In the lab, HfO2 (Fm-3m) shows a density of 10.43 g/cm³ (cubic). We ran GGA-PBEsol on cubic HfO2 and found that its density is 11.05 g/cm³.

When rhombohedral Al2Co3Cu3 in R-3m is calculated with GGA-PBE, the density is 7.332 g/cm³, the mean distance to the nearest neighbour is 2.453 Å, the lattice constant a is 4.051 Å, the lattice constant c is 20.14 Å and the mean distance from the Co site to its 8 nearest neighbours is 2.480 Å.

We ran GGA-PBEsol on tetragonal S5SbTa in I4mm and found that its density is 3.330 g/cm³, its mean distance to the nearest neighbour is 2.352 Å, its lattice constant a is 6.060 Å, its lattice constant c is 12.58 Å and its mean distance from the S site to its 2 nearest neighbours is 2.570 Å.

We ran GGA-PBE on Mn6FePtN2 in P4/mmm (remark: doubtful) and found that its density is 8.859 g/cm³, its mean distance to the nearest neighbour is 2.071 Å, its lattice constant a is 3.851 Å, its lattice constant c is 7.693 Å and its mean distance from the Fe site to its 12 nearest neighbours is 2.637 Å.

In experiments on O2Sn (cassiterite, P42/mnm), the density is 6.9 g/cm³ (specific gravity). We ran GGA-PBEsol on anatase-type O2Sn in I41/amd and found that its density is 6.050 g/cm³, its mean distance to the nearest neighbour is 2.065 Å, its lattice constant a is 4.015 Å, its lattice constant c is 10.27 Å and its mean distance from the Sn site to its 5 nearest neighbours is 2.068 Å.

In the lab, CuGaO2 (R-3m) shows a density of 6.034 g/cm³ (X-ray) and a = 2.977, c = 17.171 Å (delafossite). We ran r²SCAN on delafossite CuGaO2 in R-3m and found that its density is 6.302 g/cm³, its mean distance to the nearest neighbour is 1.884 Å, its lattice constant a is 2.966 Å, its lattice constant c is 17.15 Å and its mean distance from the Ga site to its 6 nearest neighbours is 1.987 Å.

As measured, unstrained AgTaO3 (perovskite type) has a density of 9.244 g/cm³ (X-ray cell volume). When pyrochlore AgTaO3 in Fd-3m (+2.4% biaxial strain in the (110) plane) is calculated with r²SCAN, the density is 7.676 g/cm³, the mean distance to the nearest neighbour is 2.113 Å, the shortest distance from O to its first shell of neighbours is 1.942 Å, the longest distance from O to its first shell of neighbours is 2.007 Å and the strain normal to the (110) plane is -1.655 %.

We ran GGA-PBEsol on tetragonal BiNbO6Pb2 in P4/mmm and found that its density is 9.005 g/cm³, its mean distance to the nearest neighbour is 2.224 Å, its lattice constant a is 4.218 Å, its lattice constant c is 8.418 Å and its mean distance from the Nb site to its 2 nearest neighbours is 1.916 Å.

When orthorhombic GeSiTaV in Pmm2 is calculated with GGA-PBEsol, the density is 9.257 g/cm³, the mean distance to the nearest neighbour is 2.568 Å, the lattice constant a is 2.858 Å, the lattice constant b is 7.950 Å, the lattice constant c is 5.252 Å and the mean distance from the Ta site to its 12 nearest neighbours is 2.824 Å.

We ran r²SCAN on TaMoN2 in Imm2 and found that its density is 12.08 g/cm³, its mean distance to the nearest neighbour is 2.183 Å, its lattice constant a is 2.924 Å, its lattice constant b is 5.712 Å, its lattice constant c is 5.017 Å and its mean distance from the Mo site to its 6 nearest neighbours is 2.210 Å.

When rhombohedral ordered In0.5Ga1.5O3 in R32 is calculated with GGA-PBEsol, the density is 6.671 g/cm³, the mean distance to the nearest neighbour is 1.958 Å, the lattice constant a is 5.136 Å and the lattice constant c is 27.46 Å.

When tetragonal Ba2O6ScTa in P4/mmm is calculated with GGA-PBEsol, the density is 7.192 g/cm³, the mean distance to the nearest neighbour is 2.160 Å, the lattice constant a is 4.081 Å, the lattice constant c is 8.271 Å and the mean distance from the Sc site to its 6 nearest neighbours is 2.090 Å.

We ran GGA-PBEsol on orthorhombic ordered Fe2Ga0.5Al0.5B2 in Cmmm and found that its density is 6.748 g/cm³, its mean distance to the nearest neighbour is 1.995 Å, its lattice constant a is 2.909 Å, its lattice constant b is 10.96 Å, its lattice constant c is 5.610 Å and its mean distance from the Fe site to its 6 nearest neighbours is 2.128 Å.

We ran GGA-PBE on monoclinic PtRu2 in C2/c and found that its density is 15.33 g/cm³, its mean distance to the nearest neighbour is 2.695 Å, its lattice constant a is 8.237 Å, its lattice constant b is 4.754 Å, its lattice constant c is 5.199 Å and its β of the conventional cell is 122.3 °.

When TaWCu6 in P4/mmm is calculated with r²SCAN, the density is 11.64 g/cm³, the mean distance to the nearest neighbour is 2.580 Å, the lattice constant a is 4.516 Å, the lattice constant c is 5.222 Å and the mean distance from the Cu site to its 12 nearest neighbours is 2.706 Å.

When hexagonal C2HfSi in P63mc is calculated with GGA-PBE, the density is 7.224 g/cm³, the mean distance to the nearest neighbour is 1.976 Å, the lattice constant a is 3.308 Å and the mean distance from the Hf site to its 4 nearest neighbours is 2.137 Å.

We ran GGA-PBE on rhombohedral ordered CdS0.6Te0.4 in R3m and found that its density is 5.077 g/cm³, its mean distance to the nearest neighbour is 2.621 Å, its lattice constant a is 4.379 Å, its lattice constant c is 53.96 Å and its mean distance from the Cd site to its 4 nearest neighbours is 2.693 Å.

When orthorhombic CaCd2S3 in Cmmm is calculated with GGA-PBEsol, the density is 4.226 g/cm³, the mean distance to the nearest neighbour is 2.589 Å, the lattice constant a is 5.150 Å, the lattice constant b is 14.60 Å, the lattice constant c is 3.773 Å and the mean distance from the Ca site to its 8 nearest neighbours is 3.068 Å.

We ran LDA on orthorhombic NbO6ScSr2 in Amm2 and found that its density is 5.272 g/cm³, its mean distance to the nearest neighbour is 2.083 Å, its lattice constant a is 8.001 Å, its lattice constant b is 5.664 Å, its lattice constant c is 5.687 Å and its mean distance from the Sc site to its 6 nearest neighbours is 2.037 Å.

We ran r²SCAN on monoclinic GeO6Te2 in P21/c and found that its density is 5.123 g/cm³, its mean distance to the nearest neighbour is 1.884 Å, its lattice constant a is 5.246 Å, its lattice constant b is 7.112 Å, its lattice constant c is 8.934 Å and its β of the conventional cell is 124.5 °.

We ran GGA-PBEsol on orthorhombic O4TaW in Cmmm and found that its density is 10.45 g/cm³, its mean distance to the nearest neighbour is 1.992 Å, its lattice constant a is 7.008 Å, its lattice constant b is 7.053 Å, its lattice constant c is 2.756 Å and its mean distance from the Ta site to its 6 nearest neighbours is 2.045 Å.

In experiments on H2Lu (Fm-3m), the density is 9.22 g/cm³ (fluorite) and a = 5.033 Å (fluorite type). We ran GGA-PBEsol on cubic H2Lu and found that its density is 9.611 g/cm³, its mean distance to the nearest neighbour is 2.149 Å, its lattice constant a is 4.964 Å and its mean distance from the Lu site to its 8 nearest neighbours is 2.149 Å.

We ran GGA-PBE on GeBi2S2Te2 in I-4m2 and found that its density is 6.716 g/cm³, its mean distance to the nearest neighbour is 2.858 Å, its lattice constant a is 6.007 Å, its lattice constant c is 11.10 Å and its mean distance from the Ge site to its 6 nearest neighbours is 2.918 Å.

We ran r²SCAN on Mo2Ru2CP3 in P3m1 and found that its density is 7.854 g/cm³, its mean distance to the nearest neighbour is 2.335 Å, its lattice constant a is 3.218 Å, its lattice constant c is 11.77 Å and its mean distance from the P site to its first shell of neighbours is 2.370 Å.